We ran DFT-HSE06 on Si migration along O-Si⁴⁺-O in amorphous SiO₂ containing an oxygen vacancy (around site 13, Si-O-Si angles 120° and 151°) and found that its energy of formation relative to the atom in the silicon crystal is 4.50 eV, its energy difference for the hop (final minus initial) is -0.0375 eV and its migration energy is 1.44 eV. When Ge hopping along O-Si⁴⁺-O at a Si(110)/SiO2 interface, model D (around 8: Si-O-Si 127° and 136°) is calculated with PET-MAD (a learned potential), the energy of formation relative to the atom in the silicon crystal is 4.55 eV and the migration energy is 0.0376 eV.